Computed values

4H-carborundum (P63mc), defect pair of a substitutional F impurity at the C site and a substitutional Sc impurity at the Si site, 4H polytype, charge -1, spin 1/2, on the hexagonal site of Si and the quasi-cubic site of C, about Cs symmetry, nucleus: F with 1 Si at 1.61 Å and 1 Sc at 2.02 Å, part of the defect, 2.02 Å from the atom with the most spin by PBEsol on HSE06 geometries (remark: in a test radical the isotropic part was over 25% off the all-electron value) -> Fermi contact hyperfine constant for ¹⁹F 18.3 MHz, ¹⁹F dipolar hyperfine coupling T (A∥ = A_iso + 2T) 50.3 MHz
HfZrO4 (hafnium zirconate) (Pc), defect pair of a substitutional F impurity at the O site and a substitutional Sc impurity at the Hf site, polar orthorhombic phase, Hf and Zr in alternate (001) planes, charge -1, spin 1/2, on the O site with 2 Hf and 1 Zr at a mean 2.11 Å, about C1 symmetry, nucleus: F with 1 Sc at 2.13 Å, 1 Hf at 2.24 Å and 1 Zr at 2.34 Å, part of the defect, 2.34 Å from the atom with the most spin by DD-PBE0 on HSE06 geometries -> Fermi contact hyperfine constant for ¹⁹F 32.8 MHz, ¹⁹F dipolar hyperfine coupling T (A∥ = A_iso + 2T) 4.85 MHz, N↑ − N↓ in the atom's Voronoi cell 0.011 electrons
monoclinic zirconium(IV) oxide, defect pair of a substitutional Ge impurity at the Zr site and F in an interstitial position, charge 0, spin 1/2, about C1 symmetry, nucleus: F with 3 Zr at 2.15 to 2.64 Å and 3 O at 2.40 to 2.46 Å, part of the defect, 2.4 Å from the atom with the most spin by r2SCAN on HSE06 geometries (remark: a lower, rearranged state exists; in a test radical the isotropic part was over 25% off the all-electron value) -> Fermi contact hyperfine constant for ¹⁹F -7.20 MHz, ¹⁹F dipolar hyperfine coupling T (A∥ = A_iso + 2T) -2.95 MHz